{"compound": "PtAs", "space_group": "P63/mmc, No. 194", "method": "r²SCAN", "electronic DOS in a window of about ±0.4 eV centered on the Fermi energy [states/eV per atom]": 0.471}
{"compound": "NiCoGeSi", "space_group": "Pmn21, No. 31", "system": "(010) slab, 5.3 Å thick film", "method": "r²SCAN", "electronic DOS in a window of about ±0.2 eV centered on the Fermi energy [states/eV per atom]": 0.989}
{"compound": "CrPAs", "space_group": "C2/m, No. 12", "system": "(100) slab, 10.9 Å thick film", "method": "GGA-PBE", "remark": "doubtful: it includes the strain energy of another functional's geometry", "surface formation energy [J m-2]": 1.2}
{"compound": "GeSn3", "space_group": "P2/m, No. 10", "system": "neutral Ge vacancy, 32-atom supercell, Sn-rich conditions", "method": "LDA", "defect formation energy [eV]": 1.0}